amorphous InGaZnO4, O atom (bonded to 1 In, 1 Ga and 2 Zn; 2.49 Å from the defect) at an O vacancy holding one H (charge -1; as H on metal; the missing O was bonded to 2 In and 2 Zn; nearest metals Zn at 1.6 Å, Zn at 2.2 Å, In at 2.3 Å, In at 2.6 Å and Zn at 3.1 Å); LAK on r2SCAN geometries (remark: such values missed their lab check; a learned potential made the glass; it may ionize in a larger cell; metals trap two of the electrons, and in HSE06 such forms are almost never as stable as charge +1; includes a lasting rearrangement of the glass); oxygen-17 quadrupolar coupling C_Q 1.35 MHz